Calculated properties

We ran r2SCAN+rVV10//rev-vdW-DF2 on NH₃* → NH₂* + H* on Mo(110) precovered with 10.7 F/nm² (surface cell area 1.12 nm²) (remark: not checked against measurements; the layer has a lower arrangement that the search missed) and found that its ΔE_rxn (species adsorbed separately) is -0.53 eV.
When the gas-phase ion-pair formation e⁻ + SiCl2(NEt2) → SiCl2⁻ + NEt2⁺ (rearranged) + e⁻ is calculated with B2GP-PLYP-D3(BJ)//ωB97X-D3(BJ) (remark: not checked against measurements), the thermodynamic threshold energy at 0 K is 6.23 eV.
When an O atom (neighbours Ga at 1.80 Å (which has 3 O), Zn at 1.98 Å (5 O), Zn at 1.98 Å (5 O); 2.04 Å from the defect) at an O vacancy holding one H (charge 0; as H on metal; the missing O was bonded to 2 Ga and 1 Zn; nearest metals Ga at 1.6 Å, Ga at 1.8 Å, Zn at 2.1 Å, Ga at 3.2 Å and Ga at 3.3 Å) in a-GaZnO (Ga:Zn = 2:1) is calculated with DFT (r2SCAN) (remark: a learned potential made the glass; this form is never the stable one in HSE06), the s-orbital spin population in the atom's PAW sphere is 0.003 electrons and the p contribution to the atom's net spin in its projector augmented-wave (PAW) sphere is 0.070 electrons.
When the gas-phase dissociation ZrCl2I → ZrClI + Cl is calculated with PBE0-D3(BJ)//ωB97X-D3(BJ) (remark: not checked against measurements), the bond cleavage energy at 0 K is 5.18 eV.
We ran DFT (PBEsol) on the band of the Si-H stretch of SiH bonded to two Cl and Si (one mode per cell) at the reacting site after the step SiH2Cl2(g) → SiHCl2* + H* (at two neighbouring top atoms (bare Si and bare Si)) on Si(111) covered with hydrogen except at the reacting site (cell area 1.2 nm²) (remark: not checked against measurements; the product may have lower forms; rough, from few k-points) and found that its absolute IR intensity A per cell (E ∥ surface, both directions summed) is 89 km/mol.
When CaCu₄In in F-43m ((001) single crystal, transport along [110], fully diffuse surface scattering (p = 0)) is calculated with r2SCAN + a Boltzmann size-effect model (remark: not checked against measurements; its bulk resistivity comes from a calculation that missed its lab check), the resistivity at 295 K for a film thickness of 5 nm is 22.2 μΩ-cm, the resistivity at 295 K for a film thickness of 10 nm is 18.7 μΩ-cm and the resistivity at 295 K for a film thickness of 20 nm is 16.6 μΩ-cm.
We ran optB88-vdW//rev-vdW-DF2 on the reaction Ir(MeCp)(chd)* → Ir(MeCp)* + chd* on Ir(111) (chd: 1,3-cyclohexadiene) (remark: this method puts whole depositions too far uphill) and found that its ΔE_rxn (species adsorbed separately) is -3.00 eV.
When substitutional Fe on the Si site in beta-trisilicon tetranitride is calculated with DFT (r2SCAN), the QTAIM charge of the Fe atom with the defect in the 0 charge state is 1.60 e, the QTAIM charge of the Fe atom with the defect in the -1 charge state is 1.59 e and the QTAIM charge of the Fe atom with the defect in the -2 charge state is 1.26 e.
When an O atom (neighbours Ga at 1.87 Å (which has 3 O), Zn at 1.94 Å (4 O), Zn at 1.98 Å (4 O), Zn at 2.21 Å (4 O); 3.04 Å from the defect) at an O vacancy (charge +1; the missing O was bonded to 2 Ga and 1 Zn; nearest metals Ga at 1.7 Å, Zn at 1.9 Å, Zn at 2.5 Å, Ga at 3.2 Å and Zn at 3.6 Å) in a-GaZnO (Ga:Zn = 1:2) is calculated with HSE06 on r2SCAN geometries (remark: a learned potential made the glass; this form is never the stable one in HSE06), the s-orbital spin population in the atom's PAW sphere is 0.005 electrons and the p contribution to the atom's net spin in its projector augmented-wave (PAW) sphere is 0.050 electrons.
When polar orthorhombic (Pca21) ZrO₂ (εxx = εyy = +2% referred to the polar phase's (001) plane, this phase's own lowest-energy orientation) is calculated with r2SCAN+rVV10, the V per cation is 34.69 Å3 and the mean in-plane stress (tensile positive) is 6.3 GPa.
When the N interstitial in monoclinic hafnium(IV) oxide in P2₁/c (spin magnetic moments of 0 and 1 μB in charge states +3 and +2, respectively) is calculated with DFT (r2SCAN) (remark: a lower electronic state was found; such values missed their lab check), the E_rel (q = +3, from the q = +2 geometry) is 0.97 eV, the Huang–Rhys factor S for relaxation in charge state +3 from the geometry of charge state +2 is 23, the effective phonon energy ħΩ in charge state +3, along the +3/+2 configuration coordinate is 34 meV, the E_rel (q = +2, from the q = +3 geometry) is 1.21 eV, the Huang–Rhys factor S for relaxation in charge state +2 from the geometry of charge state +3 is 30 and the effective phonon energy ħΩ in charge state +2, along the +3/+2 configuration coordinate is 35 meV.
We ran r2SCAN with semicore states on an O atom (bonded to 2 In and 2 Zn at 1.94 to 2.17 Å) in InGaZnO₄ in a low-density amorphous state at 5.24 g/cm³ (quenched, defect-free, sample ID 3) (remark: such values missed their lab check; a learned potential made the glass) and found that its ¹⁷O C_Q is 1.83 MHz.